First-principles data

rev-vdW-DF2 predicts that CH2CH2OH adsorbed on Ru(0001) precovered with 2.9 PF3 per nm² (1.02 nm² cell) has a smallest bond length between C of the adsorbate and Ru of the surface of 2.17 angstrom, a smallest bond length between H of the adsorbate and Ru of the surface of 2.01 angstrom, a smallest bond length between O of the adsorbate and Ru of the surface of 2.22 angstrom, a max. C-H bond length (adsorbate) of 1.15 angstrom, a C-C bond length of the adsorbed species of 1.52 angstrom and a C-O bond length of the adsorbed species of 1.46 angstrom.
rev-vdW-DF2 predicts that the adsorbate cyclo[CH2CH2CH2CHCH] on a RuAl(110) slab with Al and Ru both in the terminating layer has a smallest bond length between C of the adsorbate and Ru of the surface of 2.20 angstrom, a smallest bond length between H of the adsorbate and Ru of the surface of 1.93 angstrom, a d_max(C-C) within the adsorbate of 1.54 angstrom and a C-H bond length of the adsorbed species of 1.16 angstrom.